The (100) surface of Ba2SeO5 in I4mm (ending in 2 O over Ba2SeO, from the bulk band edges) was studied in hybrid DFT (HSE06), where its CBM depth below vacuum equals 2.96 eV.
A vacant In site ($\mathrm{Va_{In}}$) in Zn$_3$In$_2$Se$_6$ in R3, No. 146 (site 3a at 0 0 0.5) was studied in hybrid DFT (HSE06) (remark: further charges may be stable), where its (−3/−2) CTL above the VBM equals 1.61 eV and its (−3/−2) CTL below the CBM equals 0.27 eV.
Ca$_4$BiPO (100) in I4mm, No. 107 (Ca$_4$BiPO-terminated, with Ca$_4$BiPO beneath) was studied in DFT (r2SCAN), where its scalar surface stress ½ Tr f (positive if tensile) equals 0.5 N/m.
Within r2SCAN+rVV10, the (0001) surface of RbTbS2 in R-3m (ending in half a plane of Rb over S) is found to have a scalar surface stress ½ Tr f (positive if tensile) of 0.0 N/m.
The (111) surface of SmTl in Pm-3m (ending in half a plane of Tl over Sm) was studied in DFT (r2SCAN), where its scalar surface stress ½ Tr f (positive if tensile) equals 1.3 N/m.
Diffusion of interstitial Ni in zinc-blende gallium phosphide (q = 0) was studied in RPA+ on HSE06's orbitals, where its 3D migration barrier equals 0.61 eV.
A C dopant on a N site ($\mathrm{C_{N}}$) in beta-silicon nitride (site 2c at 1/3 2/3 0.25, in the growth that favours it most) was studied in r2SCAN with HSE06 band edges, where its charge-state +1 formation energy (E$_F$ at the VB maximum) equals 0.84 eV, its charge-state 0 formation energy (E$_F$ at the VB maximum) equals 1.78 eV and its charge-state -1 formation energy (E$_F$ at the VB maximum) equals 4.42 eV.
Within DFT (r2SCAN), a random alloy of Zn0.867Pd0.133S in F-43m is found to have a site-averaged size of the atomic-sphere spin moment on palladium of 0.30 μB.
Ca$_3$Au$_3$In (100) in Pnma, No. 62 (Ca-terminated, with Ca and In beneath) was studied in DFT (r2SCAN), where its vacuum work function equals 2.57 eV.
Within DFT (r2SCAN), the (01$\bar{1}$2) facet of chromium carbodiimide (Cr$_2$(CN$_2$)$_3$) in R$\bar{3}$c, No. 167 (N-terminated, with C beneath, from the bulk band edges) is found to have an IP of 6.22 eV.
Within r2SCAN with HSE06 band edges, F vacancy in CsBF4 in Pnma (site 4c at 0.4 0.25 0.84, in the growth that favours it most) is found to have a defect formation energy E^f for a mid-gap Fermi level of 0.04 eV.
Cd$_4$BeS$_5$ (100) in I$\bar{4}$, No. 82 (Cd-terminated, with S beneath, from the bulk band edges) was studied in DFT (r2SCAN), where its CBM depth below vacuum equals 4.29 eV.
Within hybrid DFT (HSE06), a random alloy of ZrGe0.25Si0.75O4 in I41/a is found to have a theoretical VBM–CBM gap of 5.96 eV.
The (10-1) surface of CuTi2O2(PO4)2 in P21/c (ending in TiO2 over O, from the bulk band edges) was studied in DFT (r2SCAN), where its IP equals 7.12 eV.
InSiO$_3$ (10$\bar{1}$0) in P$\bar{3}$1m, No. 162 (terminated by 2 O, with Si beneath, from the bulk band edges) was studied in hybrid DFT (HSE06), where its IP equals 8.28 eV.
Within DFT (r2SCAN), Zr$_2$Ru$_3$Sb$_2$ (01$\bar{1}$5) in R3m, No. 160 (Ru-terminated, with Zr and Ru beneath, from the bulk band edges) is found to have a CBM depth below vacuum of 3.09 eV.